Simulation summary

With HLE17, we obtain for Pd<sub>3</sub>Si<sub>4</sub> (R-3m, rhombohedral) (-2.4% equibiaxial strain in (0001)) a DOS near E<sub>F</sub> (about ±0.2 eV) of 0.396 states/eV per atom.

With DFT (PBEsol), we obtain for Ge<sub>4</sub>MoTi<sub>2</sub>V<sub>4</sub>W (Cm, monoclinic) a computed band gap E<sub>g</sub> of 0.00 eV.